{"compound": "ZrWS2Te2", "space_group": "P3m1", "method": "rev-vdW-DF2", "remark": "without LO-TO splitting", "top optical phonon [cm⁻¹]": 366}
{"compound": "Sc2YN3", "space_group": "P21/m", "method": "GGA-PBEsol", "remark": "without LO-TO splitting", "top optical phonon [cm⁻¹]": 620}
{"compound": "Tl2H2I3Br", "space_group": "Fmm2", "system": "(001) in-plane biaxial strain of +1%", "method": "GGA-PBEsol", "remark": "without LO-TO splitting", "top optical phonon [cm⁻¹]": 1137}
{"compound": "B4PAsSb2", "space_group": "Amm2", "system": "(010) in-plane biaxial strain of +1.5%", "method": "GGA-PBEsol", "remark": "without LO-TO splitting", "top optical phonon [cm⁻¹]": 680}
{"compound": "In2Al5Sb4As3", "space_group": "R3m", "system": "under an applied pressure of 3 GPa", "method": "HSE06 hybrid DFT", "remark": "without LO-TO splitting", "top optical phonon [cm⁻¹]": 390}
{"compound": "Sr2ScTaO6", "space_group": "P4/mmm", "method": "GGA-PBEsol", "remark": "without LO-TO splitting", "top optical phonon [cm⁻¹]": 845}
{"compound": "Li2BaCaSb2", "space_group": "P-3m1", "method": "GGA-PBEsol", "remark": "without LO-TO splitting", "top optical phonon [cm⁻¹]": 369}
{"compound": "LiHF", "space_group": "C2/m", "method": "GGA-PBEsol", "remark": "without LO-TO splitting", "top optical phonon [cm⁻¹]": 4154}
{"compound": "K2Li2PtO4", "space_group": "C2/m", "system": "uniaxially strained by +0.5% along [001]", "method": "r2SCAN meta-GGA", "remark": "without LO-TO splitting", "top optical phonon [cm⁻¹]": 711}
{"compound": "Mn2FeGa", "space_group": "F-43m", "method": "MACE-MPA-0 (machine-learned potential)", "remark": "without LO-TO splitting", "top optical phonon [cm⁻¹]": 240}
{"compound": "LaLuY2O6", "space_group": "Pm", "system": "+1% uniaxial strain along [100]", "method": "r2SCAN meta-GGA", "remark": "without LO-TO splitting", "top optical phonon [cm⁻¹]": 585}
{"compound": "KBC", "space_group": "P63/mmc", "method": "GGA-PBEsol", "remark": "without LO-TO splitting", "top optical phonon [cm⁻¹]": 957}
{"compound": "RbLiZnF6", "space_group": "P312", "system": "uniaxially strained by -1.5% along [0001]", "method": "HSE06 hybrid DFT", "remark": "without LO-TO splitting", "top optical phonon [cm⁻¹]": 472}
{"compound": "AgSiP", "space_group": "R3m", "method": "HSE06 hybrid DFT", "remark": "without LO-TO splitting", "top optical phonon [cm⁻¹]": 529}
{"compound": "Ta3Nb5Pt2", "space_group": "Amm2", "system": "under +3.6% shear between [010] and [100]", "method": "PET-MAD-S 1.6 (machine-learned potential)", "remark": "without LO-TO splitting", "top optical phonon [cm⁻¹]": 230}
{"compound": "In5AlN3P3", "space_group": "P3m1", "system": "under +1.8% shear between [0001] and [1-100]", "method": "r2SCAN meta-GGA", "remark": "without LO-TO splitting", "top optical phonon [cm⁻¹]": 699}
{"compound": "InAl3P3N", "space_group": "P3m1", "method": "rVV10", "remark": "without LO-TO splitting", "top optical phonon [cm⁻¹]": 670}
{"compound": "La2GaSbTe6", "space_group": "Cm", "system": "cell parameters taken from La2InSbTe6", "method": "r2SCAN+D3(BJ)", "remark": "without LO-TO splitting", "top optical phonon [cm⁻¹]": 238}
{"compound": "Cd3ZnS4", "space_group": "Amm2", "method": "GGA-PBEsol", "remark": "without LO-TO splitting", "top optical phonon [cm⁻¹]": 308}
{"compound": "SrYCd4", "space_group": "I-4m2", "system": "cell parameters taken from SrYGa4", "method": "SevenNet-0 (machine-learned potential)", "remark": "without LO-TO splitting", "top optical phonon [cm⁻¹]": 255}
{"compound": "Ba2TlTaO6", "space_group": "Fm-3m", "system": "uniaxially strained by +1.6% along [001]", "method": "PET-OMat-S (machine-learned potential)", "remark": "without LO-TO splitting", "top optical phonon [cm⁻¹]": 762}
{"compound": "Ru3Zn", "space_group": "P-6m2", "method": "PET-OMat-S (machine-learned potential)", "remark": "without LO-TO splitting", "top optical phonon [cm⁻¹]": 282}
{"compound": "VMoSi2", "space_group": "Pmm2", "method": "GGA-PBEsol", "remark": "without LO-TO splitting", "top optical phonon [cm⁻¹]": 445}
{"compound": "Mo4N3", "space_group": "I4/mmm", "method": "HISS", "remark": "without LO-TO splitting", "top optical phonon [cm⁻¹]": 627}
{"compound": "ZrIn2Al", "space_group": "I-4m2", "method": "AM05", "remark": "without LO-TO splitting", "top optical phonon [cm⁻¹]": 224}
{"compound": "AlGaTe3", "space_group": "Cmc21", "method": "rVV10", "remark": "without LO-TO splitting", "top optical phonon [cm⁻¹]": 262}
{"compound": "K2NaTa3O9", "space_group": "P-3m1", "method": "MACE-MPA-0+D3(BJ) (machine-learned potential)", "remark": "without LO-TO splitting", "top optical phonon [cm⁻¹]": 916}
{"compound": "Ba4PoTe3", "space_group": "Pm-3m", "system": "(001) in-plane biaxial strain of +2.4%", "method": "r2SCAN+D4", "remark": "without LO-TO splitting", "top optical phonon [cm⁻¹]": 103}
{"compound": "ZnRh2NiC", "space_group": "P4/mmm", "method": "GGA-PBEsol", "remark": "without LO-TO splitting", "top optical phonon [cm⁻¹]": 619}
{"compound": "Ca3BeN2O", "space_group": "P4/mmm", "method": "r2SCAN meta-GGA", "remark": "without LO-TO splitting", "top optical phonon [cm⁻¹]": 1249}
{"compound": "TiNiAl4", "space_group": "Amm2", "method": "GGA-PBEsol", "remark": "without LO-TO splitting", "top optical phonon [cm⁻¹]": 380}
{"compound": "ScAgMo2O8", "space_group": "I-4m2", "system": "under an applied pressure of 7.5 GPa", "method": "GGA-PBEsol", "remark": "without LO-TO splitting", "top optical phonon [cm⁻¹]": 967}